NbSiC2 (P63mc), neutral C-site vacancy (VC) (4-fold site), pure-element reservoirs, 32-atom supercell by DFT (PBEsol) (remark: doubtful: it includes the strain energy of another functional's geometry) -> ΔE_f 0.38 eV
tantalum disulfide (TaS2) (R-3m), neutral S-site vacancy (VS) (site 1 of 2), S-rich case, periodic cell with 24 atoms by MACE-MPA-0 (machine-learned potential) (remark: doubtful: it includes the strain energy of another functional's geometry) -> ΔE_f 2.84 eV
gallium indium phosphide (GaIn6P7) (R3m), neutral P-site vacancy (VP) (site 2 of 7), pure-element reservoirs, 42-atom supercell by DFT (PBEsol) (remark: doubtful) -> ΔE_f 2.32 eV
Cu2FeGeS4 (I-42m), neutral Cu vacancy, 32-atom cell, from the pure elements by DFT (PBE) (remark: not the ground state) -> ΔE_f 0.52 eV
hexagonal lanthana, neutral O-site vacancy (VO) (6-fold site), La-rich case, periodic cell with 30 atoms by MACE-MPA-0 (machine-learned potential) -> ΔE_f 0.06 eV
niobium tungsten molybdenum selenide (NbW2MoSe8) (Pmm2), neutral W-site vacancy (VW) (site 1 of 2), pure-element reservoirs, 24-atom supercell by PBE+D3(BJ) -> ΔE_f 4.87 eV
Cr23C6-type Co23B6, neutral interstitial C atom (C_i), Co-rich case, periodic cell with 29 atoms by DFT (PBE) (remark: doubtful) -> ΔE_f 1.19 eV
HfNbCN (R3m), neutral N-site vacancy (VN), pure-element reservoirs, 28-atom supercell by DFT (PBE) (remark: doubtful: it includes the strain energy of another functional's geometry) -> ΔE_f 2.38 eV
2H-tungsten disulfide, neutral W-site vacancy (VW), S-rich case, periodic cell with 24 atoms by DFT (PBE) (remark: doubtful: it includes the strain energy of another functional's geometry) -> ΔE_f 3.54 eV
intermetallic TiWAl6 (P4/mmm), neutral W-site vacancy (VW), pure-element reservoirs, 32-atom supercell by revPBE (remark: doubtful: it includes the strain energy of another functional's geometry) -> ΔE_f 0.44 eV
Ba2ZrSnO6 (P4/mmm), neutral Zr vacancy, 40-atom cell, from the pure elements by DFT (PBE) -> ΔE_f 15.65 eV
Li2RhPtGa4 (R-3m), neutral Rh-on-Li antisite, 32-atom cell, from the pure elements by vdW-DF2 (remark: doubtful: it includes the strain energy of another functional's geometry) -> ΔE_f 0.46 eV
ordered AlSe0.5S0.5, neutral Se-site vacancy (VSe) in a sheet, pure-element reservoirs, 36-atom supercell by PET-OMat-S+D3(BJ) (machine-learned potential) -> ΔE_f 2.83 eV
Bi2Sb2SeTe5, neutral Bi-site vacancy (VBi) in a sheet, pure-element reservoirs, 20-atom supercell by r2SCAN+rVV10 (remark: doubtful: it includes the strain energy of another functional's geometry) -> ΔE_f 2.17 eV
ordered WSe1.25Te0.75 (Pm), neutral Te-site vacancy (VTe) (site 2 of 3), pure-element reservoirs, 24-atom supercell by PET-MAD-S 1.6 (machine-learned potential) (remark: doubtful: it includes the strain energy of another functional's geometry) -> ΔE_f 2.55 eV
TiGeO4 (Cmmm), neutral Ge antisite on the Ti site (GeTi), pure-element reservoirs, 24-atom supercell by DFT (PBEsol) -> ΔE_f 4.39 eV